First-principles data

| Compound | Symmetry | System | Theory | Remark | Result |
|---|---|---|---|---|---|
| 4H-carborundum | P63mc | H–P complex (H_i–P_Si), at the h site of Si, total magnetic moment 1 μ_B for q = +1 and 0 μ_B for q = 0, metastable configuration for q = +1 | HISS | one charge is never the lowest (negative U); such values missed their lab check | relaxation energy (charge +1, from the geometry of charge 0) 0.90 eV; Huang Rhys factor (charge +1, from the geometry of charge 0) 14; effective phonon energy (charge +1, along the +1/0 configuration coordinate) 62 meV; relaxation energy (charge 0, from the geometry of charge +1) 0.93 eV; Huang Rhys factor (charge 0, from the geometry of charge +1) 12; effective phonon energy (charge 0, along the +1/0 configuration coordinate) 76 meV |
| Al5W | P6322 | 0.2 at% Al above stoichiometry | PBEsol + transition-state theory with r²SCAN vibrations | the same calculation in r2SCAN missed its lab check on diffusion in compounds; a lower path may exist | Arrhenius activation energy at 300 °C of the net-transport (not tracer) diffusivity of Al (in the basal plane) 2.25 eV; log10 of the net-transport (not tracer) diffusivity of Al in cm²/s at 100 °C (in the basal plane) -31.1; log10 of the net-transport (not tracer) diffusivity of Al in cm²/s at 300 °C (in the basal plane) -20.6; log10 of the net-transport (not tracer) diffusivity of Al in cm²/s at 400 °C (in the basal plane) -17.6 |
| antipolar orthorhombic (Pbca) HfO2 | - | clamped to the polar phase's (101) plane at +1% biaxial strain, in its own lowest orientation | r²SCAN+rVV10 | - | mean Bader charge of Hf 2.73 e; mean Bader charge of O -1.37 e |
| unsupported w-ZnO(11-20) film (P6_3mc, 10 cation layers) | - | 2 H2O adsorbed on each surface per 29 Å² cell | r²SCAN+rVV10 | not checked against measurements; sensitive to the arrangement of H | mean cation Bader charge in cation layer 7 (counted from the face with the higher vacuum level) 1.27 e; mean cation Bader charge in cation layer 8 (counted from the face with the higher vacuum level) 1.27 e; mean cation Bader charge in cation layer 9 (counted from the face with the higher vacuum level) 1.27 e; mean cation Bader charge in cation layer 10 (counted from the face with the higher vacuum level) 1.30 e |
| amorphous In-Ga-Zn-O (In:Ga:Zn = 4:2:3) | - | O atom (bonded to 2 In and 2 Zn at 1.98 to 2.16 Å), quenched structure 2, no defects | DFT-r2SCAN | such values missed their lab check; a learned potential made the glass | quadrupole coupling C_Q of ¹⁷O 2.60 MHz; field-gradient asymmetry η 0.37 |
| bare (110) face of RuAl | - | C atom (bonded to H, 2 C and Ru, and to Ru of the surface; one of 2 alike) of intact adsorbed RuCp2, θ = 1.00 nm⁻² | RPBE ΔSCF on r²SCAN+rVV10 geometries | not checked against measurements; at best metastable, as a reacted form is lower | core-level C 1s binding-energy shift (relative to C bonded to H, 2 C and Ru in gaseous RuCp2, after adding the adsorbate-free surface's work function) -0.57 eV |
| aqueous-phase acidic hydrolysis of the silicon–nitrogen bond by H3O⁺ in silicon nitride modeled as the SiH(OH)2-NHSiH3 cluster | - | 3 extra explicit H2O, [etchant] = 1 M, associative pathway | PBE0-D3(BJ)/SMD//B3LYP-D4 | this method missed its lab check | Gibbs energy of the reactant complex relative to the separated reactants (25 °C) 22.9 kJ/mol; Gibbs energy of the intermediate relative to the separated reactants (adduct, 25 °C) 22.1 kJ/mol; Gibbs energy of the second transition state relative to the separated reactants (Si-N breaks and H transfer, 25 °C) 25.5 kJ/mol; Gibbs energy of the product complex relative to the separated reactants (25 °C) -35.4 kJ/mol |
| MgO (magnesium monoxide) | - | vacancy–B complex (V_Mg–B_Mg), energetically preferred configuration in each charge state | DFT-HSE06 | not checked against measurements | lowest principal value of the elastic dipole (positive if it expands the crystal) (charge +1, Fermi level at the valence band top) 0.7 eV; middle principal value of the elastic dipole (positive if it expands the crystal) (charge +1, Fermi level at the valence band top) 4.9 eV; highest principal value of the elastic dipole (positive if it expands the crystal) (charge +1, Fermi level at the valence band top) 10.7 eV |
| gas-phase protolysis Ru(EtCp)2 + HI → Ru(EtCp)I + EtCpH | - | EtCpH: 1-ethylcyclopentadiene | ωB97M-V//ωB97X-D3(BJ) | - | Eckart tunneling factor at the highest transition state (100 °C) 1; Eckart tunneling factor at the highest transition state (200 °C) 1; Eckart tunneling factor at the highest transition state (300 °C) 1; Eckart tunneling factor at the highest transition state (400 °C) 1 |
| non-polar orthorhombic (Pbcn) HfO2 with Y on 6.25% of the cation sites and Nb on 6.25% of the cation sites | - | stress-free, one quasi-random Hf28Y2Nb2O64 cell | DFT-r2SCAN | not checked against measurements | energy relative to the polar Pca21 phase 18.8 meV per formula unit |
| the reaction CH3NH2* → CH3NH* + H* on Co/Si-terminated CoSi(100) | - | - | rev-vdW-DF2 | - | N-H distance in the transition state (breaking bond) 1.34 Å; magnitude of the transition state's imaginary frequency (rigid slab) 976 cm-1; net Bader charge on the adsorbate in the transition state -0.28 e; zero-point correction to the forward barrier -0.18 eV |
| β-Si3N4 | P63/m | Sb on N's site, charge +2, on the N site with 3 Si at 1.73 Å, atom: Si with 3 N at 1.69 to 1.70 Å and 1 Sb at 2.36 Å, 2.4 Å from the defect | HSE06 ΔSCF on r²SCAN geometries | such values missed their lab check; the frozen core may make Si's shifts 10 to 20% too large | core-level Si 2p binding-energy shift (relative to the perfect crystal) 0.73 eV |
| InF3(01-12) | - | top In atom (originally bonded to 6 F) carrying 3 acac (the surface has 3 F fewer), 1.17 nm² cell | r²SCAN+rVV10 | a state may be metastable; crowded by its periodic images | Bader charge of the In atom 2.16 e; total Bader charge of the ligands -1.92 e; outward displacement of the In atom 1.32 Å; length of the In atom's shortest bond to the surface 2.11 Å; number of the In atom's remaining bonds to the surface 4 |
| amorphous Si3N4 surface with 4.3 NH2 and 4.3 NH groups per nm², as against an amorphous SiO2 surface with 4.1 OH groups per nm² | - | initial uptake of tetrakis(dimethylamido)molybdenum with no inhibitor, under 10 Pa of precursor | transition-state theory on r²SCAN+rVV10 (no better than guessing on published processes) | this method missed its lab check on sticking probabilities; first steps on ideal surfaces, not a film's selectivity; one patch of a glass that a learned potential made; the reference surface relaxed to a lower form; the slab has a lower form; this approach missed its lab check on selectivity; uptake on SiO2 may be too high | log10 of the uptake rate on Si3N4 over that on SiO2 (150 °C) -5.5; log10 of the uptake rate on Si3N4 over that on SiO2 (250 °C) -5.7; log10 of the uptake rate on Si3N4 over that on SiO2 (350 °C) -5.9 |
| the gas-phase reaction Al(thd)3 → Al(thd)2 + thd | - | thd: 2,2,6,6-tetramethyl-3,5-heptanedionato | ωB97M-V//PBE0-D3(BJ) | not checked against measurements; the program warned about an electronic state | bond dissociation enthalpy at 298 K 503.2 kJ/mol; Gibbs energy of reaction at 298 K and 1 bar 432 kJ/mol; Gibbs energy of reaction at 500 K and 1 bar 381 kJ/mol; Gibbs energy of reaction at 700 K and 1 bar 330 kJ/mol |
| α-aluminum(III) oxide | - | O–Hf complex (O_i–Hf_Al), charge +1, C1 symmetry, atom: the defect's O, with 1 O, 1 Al and 1 Hf as neighbours | DFT-r2SCAN | - | on-site force constant (stiffest axis, with all other atoms held) 44.2 eV/Å²; on-site force constant (middle axis, with all other atoms held) 26.6 eV/Å²; on-site force constant (softest axis, with all other atoms held) 10.1 eV/Å² |
| the Σ15 (5-12)[11-2] symmetric tilt grain boundary in bcc Mo | - | - | r²SCAN + Landauer transport | this method missed its lab check | specific resistance 0.911 fΩ m²; mean electron reflection probability 52.6 %; Landauer conductance per area 0.5779 ×10¹⁵ S/m² |
| bare r-TiO2(110) (r = rutile) | - | reaction Ti* + WCl6(g) → [1 W in Ti's place, with 2 Cl adsorbed]* + TiCl4(g) at a top Ti atom (originally bonded to 5 O), cell area 1.15 nm² | ωB97M-V//r²SCAN+rVV10 | not checked against measurements; sensitive to the slab's thickness | reaction energy of the conversion -1.56 eV |
| amorphous In-Ga-Zn-O (In:Ga:Zn = 1:2:1) | - | O atom (bonded to 1 In, 1 Ga and 2 Zn at 1.91 to 2.25 Å), quenched structure 1, no defects | HSE06 on r²SCAN geometries | such values missed their lab check; a learned potential made the glass | quadrupole coupling C_Q of ¹⁷O 2.07 MHz |
| reaction IrCl3(OH)(g) + e⁻ → IrCl2(OH)⁻(g) + Cl(g) | - | - | r²SCAN-D4//ωB97X-D3(BJ) | not checked against measurements | thermochemical threshold energy at 0 K 0.12 eV |
| the reaction CH3NH* → CH3N* + H* on Si-terminated NbSi2(10-12) | - | - | optB88-vdW//rev-vdW-DF2 | not checked against measurements | reaction energy (each species adsorbed separately) -0.21 eV |
| Ge (Fd-3m) with Sn on 0.781% of the Ge sites (3.4×10²⁰ cm⁻³) | - | periodic array of neutral dopants, at the undoped r2SCAN lattice, no spin-orbit coupling, conduction band edge taken at L | LAK on r²SCAN geometries | not checked against measurements | dopant scattering potential for electrons (rms matrix element times cell volume, between states 0.96 Å⁻¹ apart and 0.02 eV from the band edge) 51 eV Å³ |
| amorphous In-Ga-Zn-O (In:Ga:Zn = 2:1:3) | - | Ga atom (bonded to 4 O at 1.84 to 1.86 Å), quenched structure 2, no defects | LAK on r²SCAN geometries | such values missed their lab check; a learned potential made the glass | quadrupole coupling C_Q of ⁷¹Ga -8.2 MHz |
| amorphous In-Ga-Zn-O (In:Ga:Zn = 3:2:1) | - | In atom (with a share of the trapped electrons; neighbours O at 2.10, 2.27, 2.30, 2.39 and 2.47 Å; nearest metal In at 2.89 Å; 2.82 Å from the defect) at interstitial H (charge -1; as a hydroxyl; nearest metals Ga at 2.3 Å, Zn at 2.5 Å, Ga at 2.6 Å, In at 2.8 Å and In at 2.8 Å) | DFT-r2SCAN | a learned potential made the glass; metals trap two of the electrons, and in HSE06 such forms are almost never as stable as charge +1; includes a lasting rearrangement of the glass | gain of s electrons in the atom's sphere (relative to the same atom without the defect) 0.06 |